We ran ωB97M-V//ωB97X-D3(BJ) on the gas-phase dissociation InCl2(StBu)⁺ → InCl(StBu) + Cl⁺ (remark: not checked against measurements) and found that its dissociation energy at 0 K is 7.91 eV.

When a single gas-phase pair of neutral Ti and Rb atoms (lowest electronic state found, spin-unrestricted) is calculated with scalar-relativistic r2SCAN, the difference between the numbers of majority- and minority-spin electrons at 1.3 Å is 3, the difference between the numbers of majority- and minority-spin electrons at 1.4 Å is 3, the difference between the numbers of majority- and minority-spin electrons at 1.5 Å is 3, the difference between the numbers of majority- and minority-spin electrons at 1.6 Å is 3, the difference between the numbers of majority- and minority-spin electrons at 1.8 Å is 3 and the difference between the numbers of majority- and minority-spin electrons at 2 Å is 3.

When Mg migration by the vacancy mechanism in TaSi2 [P6222] (on Si's site, paired with a vacancy of Si) is calculated with PBEsol on r2SCAN geometries (remark: not checked against measurements), the vacancy–solute binding energy, positive for attraction is 0.09 eV.

We ran r²SCAN on (100) cleavage of PbTe [Fm-3m, cubic] (cut between atomic planes 3.27 Å apart, with Pb and Te outermost on both sides) (remark: on a k-mesh that may miss the band edges) and found that its computed band gap at a rigid opening of 1.4 Å is 1.19 eV, its computed band gap at a rigid opening of 1.9 Å is 1.16 eV, its computed band gap at a rigid opening of 2.6 Å is 1.15 eV and its computed band gap at a rigid opening of 3.6 Å is 1.15 eV.

We ran DD-PBE0 on a water interstitial (H2O or 2 OH) in a-InGaZnO$_4$ (quench rate 3 K ps⁻¹) (at a site beside a void where it rests at charge 0 as two hydroxyls, with O bonded to In at 2.18 Å, In at 2.31 Å, Zn at 2.38 Å, and O bonded to Zn at 2.05 Å, In at 2.12 Å, In at 2.38 Å, Fermi level at the conduction band minimum, against water vapour) (remark: a learned potential made the glass; not checked against measurements, and a related check on crystals missed; without dispersion; one site in one model) and found that its E$_{form}$, charge state 0 is -0.45 eV.

We ran r2SCAN+rVV10 on the etch step HCl(g) → Cl (on 1 Zr) + H (on 1 O) (HCl splitting its H-Cl bond, starting over Zr and O) on fluorinated monoclinic ZrO2(-111), with 18.0 F per nm² (1.33 nm² cell) (remark: the saddle covers only a later part of the step; the surface is metastable, as it has a lower form) and found that its chlorine–hydrogen separation in the transition state for the bond that breaks is 1.59 Å and its lower bound for the imaginary wavenumber at the transition state is 531 cm-1.

When the gas-phase reaction Zr(OMe)3(OiPr) → Zr(OMe)3 + OiPr is calculated with a collision-limit estimate on CCSD(T)//PBE0-D3(BJ) (remark: not checked against measurements), the log10 of an upper bound on the high-pressure rate constant in s⁻¹ at 200 °C is -33.5, the log10 of an upper bound on the high-pressure rate constant in s⁻¹ at 300 °C is -24.1 and the log10 of an upper bound on the high-pressure rate constant in s⁻¹ at 400 °C is -17.5.

When MoF$_6$* + H* → MoF$_5$* + HF* on Mo(110) (10.7 H/nm² precoverage) (1.12 nm² cell) is calculated with harmonic transition-state theory on r2SCAN+rVV10//rev-vdW-DF2 (remark: the same calculation in rev-vdW-DF2 missed its lab check on clean surfaces' barriers; a bond is so stretched that an adsorbate may be little more than its pieces; an adsorbed state may be short-lived; a ligand has nearly left the adsorbed molecule; may be too fast, as any rise to the separated fragments isn't counted), the log10 of the forward rate constant in s⁻¹ at 200 °C, per site at unit coverages is -0.9, the log10 of the forward rate constant in s⁻¹ at 300 °C, per site at unit coverages is 1.4 and the log10 of the forward rate constant in s⁻¹ at 400 °C, per site at unit coverages is 3.1.

When the aqueous cleavage of the Si-Si bond of Si(OH)3-SiH2BH3⁻ (a cluster model of boron-doped silicon) by F⁻ (3 further explicit waters, etchant at 1 mol/L, associative path) is calculated with ωB97M-V/C-PCM//B3LYP-D4 (remark: this method missed its lab check; continuum solvation is poor at so high a charge), the Gibbs free energy of the reactant complex relative to the separated reactants at 25 °C is 21.5 kJ/mol, the ΔG$_{TS1}$ relative to the sum of the isolated reactants (Si–F bond making, T = 25 °C) is 57.5 kJ/mol, the relative Gibbs energy of the intermediate adduct (25 °C, separated reactants taken as zero) is 48.0 kJ/mol, the G(TS2) − G(separated reactants) for Si–Si cleavage with H transfer at 25 °C is 107.3 kJ/mol and the relative free energy of the product complex (PC) at 25 °C, with the sum of the isolated reactants set to zero is -86.4 kJ/mol.

We ran HSE06-D3(BJ)//r2SCAN+rVV10 on the reaction O-HfCl3* + glycol → O-HfCl2(OCH2CH2OH)* + HCl (co-reactant's ligand exchange; following O-H* + HfCl4 → O-HfCl3* + HCl; the grafted Hf is bonded to one O and one OH of the surface) on α-cristobalite SiO2(101) with 4.9 single silanols per nm² (1.63 nm² cell) (remark: r2SCAN+rVV10 missed its lab check on barriers; a lower path may exist) and found that its ΔE‡ (from the adsorbed state) is 0.82 eV, its ΔE‡ measured from the infinitely separated reactants is -0.67 eV, its energy barrier of the reverse surface reaction, from adsorbed products is 0.11 eV and its maximum uphill energy along the full pathway through desorption, from any state to any later one is 1.17 eV.

We ran ωB97X-D3(BJ) on the pre-reaction complex of the gas-phase ligand exchange Al(C$_2$H$_5$)$_3$ + SiH$_2$Cl$_2$ → Al(C$_2$H$_5$)$_2$Cl + SiH$_2$ClCH$_2$CH$_3$ (singlet) and found that its entropy relative to the separated reactants at 298 K and 1 bar is -163.9 J/(mol K) and its sum of Hirshfeld atomic charges Σq over the fragment from reactant 1 is -0.19 e.

We ran HSE06 on r2SCAN+rVV10 geometries on 1L-Ga$_2$S$_3$ (α-In$_2$Se$_3$ type) (relaxed from a polar start, fourfold metal below and sixfold above) (remark: not checked against measurements) and found that its P_2D (out of plane, positive upward) is -14.72 pC/m and its V(top vacuum) − V(bottom vacuum) is -1.663 V.